With transition-state theory on HSE06-D3(BJ)//r2SCAN+rVV10, we obtain for the etch step (*NH)SiF3 + HF(g) + H2O(g) → *NH2 + H2O(g) + SiF4(g) (HF breaking the last Si-N back bond, with H2O as the proton's relay) on OH-terminated SiO₂(101) (α-cristobalite, single silanols, 4.9 OH nm⁻²) (1.63 nm² supercell) (remark: r2SCAN+rVV10 missed its lab check on barriers; a lower path may exist) a log10 of the rate constant of crossing the barrier in s⁻¹ (from the adsorbed state, 25 °C) of -3.9, a log10 of the rate constant of crossing the barrier in s⁻¹ (from the adsorbed state, 250 °C) of 2.4 and a log10 of the rate constant of crossing the barrier in s⁻¹ (from the adsorbed state, 600 °C) of 5.7.